Formula & Functional & Remark & Ratio of the best direction's lattice thermal conductivity to the worst's at 300 K by the Boltzmann equation in r2SCAN+U & Lattice thermal conductivity in its worst direction at 300 K by the Boltzmann equation in r2SCAN+U [W/(m K)] & Mean lattice thermal conductivity at 300 K by the Boltzmann equation in r2SCAN+U [W/(m K)] & Mean lattice thermal conductivity in r2SCAN+U at 300 K in grains of 20 nm [W/(m K)] \\
\hline
orthorhombic trinickel bis(arsenate) & Boltzmann equation in r2SCAN+U & without scattering by spins & 1.28 & 12.98 & 14.82 & 4.31 \\